a shorted capacitor of polar (Pca21) Hf0.5Zr0.5O2 (001) between O-ended RuO2(100) electrodes (8 cation planes thick, ordered alloy, rutile RuO2 strained to fit the film, abrupt single-domain model, polarization counted from cubic fluorite, with 1/2 O removed and 1/2 N added for each outermost cation at its top interface, polarized away from the top interface, at the interface that the polarization points away from) was studied in r2SCAN+rVV10 (remark: not checked against measurements; an electrode reconstructed), where its areal density of N-N bonds equals 1.3 per nm², its shortest length of N-N bonds equals 1.22 Å and its mean length of N-N bonds equals 1.22 Å.